compound & space group & functional & result \\
\hline
Ti(SO3)2 & P21/c & r²SCAN+U & field gradient Vzz (Ti) 1.72 ×10²¹ V/m²; field gradient's asymmetry (Ti) 0.81; quadrupole coupling size (Ti) 10.2 MHz; highest NQR line (Ti) 2.04 MHz; field gradient Vzz (S) -21.7 ×10²¹ V/m²; field gradient's asymmetry (S) 0.05 \\
Th$_2$TlH$_4$ (thorium thallium hydride) & I4/mcm & r²SCAN & mean Bader charge (Th) 1.90 e; mean Bader charge (Tl) -1.21 e; mean Bader charge (H) -0.65 e \\
Rb$_3$PaSe$_8$ (rubidium protactinium selenide) & I$\bar{4}$2m & r²SCAN+rVV10 shifted to the HSE06 gap & theoretical onset above band gap 0.07 eV; onset of direct absorption at 10 per μm 2.42 eV; direct absorption at 589 nm 0.00 per μm; efficiency of an ideal solar cell 0.5 μm thick by direct absorption 16.5 % \\
CaAu3Al2 & Pnma & r²SCAN & resistivity times mean free path along worst axis 23.6 ×10⁻¹⁶ Ω m² \\
veszelyite (Cu$_2$Zn(PO$_4$)(OH)$_3$·2H$_2$O) & - & HSE06 & theoretical band gap 4.21 eV \\
DyIrF$_7$ (dysprosium iridium fluoride) & P2$_1$ & r²SCAN & energy of formation -2.92 eV/atom \\
Cs$_3$LiSn$_4$ intermetallic & Cmcm & r²SCAN & mean Bader basin volume (Cs) 43.1 Å³; mean Bader basin volume (Li) 4.5 Å³; mean Bader basin volume (Sn) 49.6 Å³ \\
C20H12N6O2 & P21/c & r²SCAN+rVV10 & energy of formation 0.01 eV/atom \\
Sr3Pd3Ga2 & Cmcm & r²SCAN & width of hyperbolic range 0.00 eV; mean interband ε2 from 800 to 2500 nm 39 \\
HoMnB$_4$ (holmium manganese boride) & Pbam & r²SCAN & elastic constant (C44) 192 GPa; elastic constant (C55) 196 GPa; elastic constant (C66) 234 GPa \\
K$_3$O$_4$P & Pnma & r²SCAN & volume 16.8 Å³/atom \\
BPZr$_3$ & Cmcm & r²SCAN & mean interband ε2 from 800 to 2500 nm 23 \\
ScCoSb (scandium cobalt antimonide) & F$\bar{4}$3m & r²SCAN & states at the Fermi level 1.05 per eV per atom \\
YVS3 & Pnma & r²SCAN & Curie temperature 149 K; mean field temperature 194 K; Curie Weiss temperature 194 K; magnon bandwidth 82 meV; spin wave stiffness 214 meV Å²; exchange stiffness 1.8 pJ/m \\
BrClTi & Pmn2$_1$ & r²SCAN+U+rVV10 & electron mass within layers 4.1 m_e; electron density of states mass 7.4 m_e; effective density of conduction states at 300 K 5e+20 per cm³; distance to the next conduction band of its spin 0.00 eV; hole mass 13 m_e; hole mass within layers 8.4 m_e \\
EuFeO$_7$P$_2$ & P$\bar{1}$ & r²SCAN+U & electrons per atom (filled shells, Eu 5d) 0.8; band centre from the valence band top (filled shells, Eu 5d) -7.76 eV; electrons per atom (filled shells, Eu 4f) 7.0; band centre from the valence band top (filled shells, Eu 4f) -0.07 eV; electrons per atom (filled shells, Fe 3d) 6.2; band centre from the valence band top (filled shells, Fe 3d) -6.09 eV \\